Calculated properties

crystal; space group; system; method; net magnetic moment μ [μB/atom]
AuMnS₂; No. 166; on the lattice of AuCoS2; DFT (PBEsol); 0.50